Calculated properties

According to DFT-HSE06, the (01-11) surface of trigonal Mg3Nb6O11 (space group P-3m1) (outermost layer Mg, subsurface Nb, from the bulk band edges) has an electron affinity of 1.5 eV.
According to DFT-HSE06, the (01-114) surface of rhombohedral BaNb2O3(PO4)2 (space group R-3c) (outermost layer O, subsurface a half layer of O and O, from the bulk band edges) has an electron affinity of 4.9 eV.
According to DFT-HSE06, the (001) surface of monoclinic ordered Cu2Hg0.6Zn0.4SnS4 (space group C2) (outermost layer a half layer of Hg, subsurface S, Cu, S, Sn and S, from the bulk band edges) has an electron affinity of 4.6 eV.
According to DFT-HSE06, the (110) surface of tetragonal AgMg2InS4 (space group I-42m) (outermost layer Mg2S2, subsurface AgInS2, from the bulk band edges) has an electron affinity of 3.9 eV.
According to DFT-r2SCAN, the (30-1) surface of monoclinic ZnBeSe2 (space group Cm) (outermost layer Zn2Be2Se3, subsurface Se, from the bulk band edges) has an electron affinity of 3.0 eV.
According to DFT-r2SCAN, the (110) surface of ordered inverse spinel Mg2TiO4 (outermost layer a half layer of Mg, subsurface MgTiO3, from the bulk band edges) has an electron affinity of 2.6 eV.
According to DFT-r2SCAN, the (110) surface of MgAgAs-type ErAuSn (outermost layer ErAuSn, subsurface ErAuSn, from the bulk band edges) (remark: 4f levels left out) has an electron affinity of 3.9 eV.
According to DFT-r2SCAN, the (110) surface of B20 RuGe (space group P213) (outermost layer Ge, subsurface RuGe, from the bulk band edges) has an electron affinity of 4.8 eV.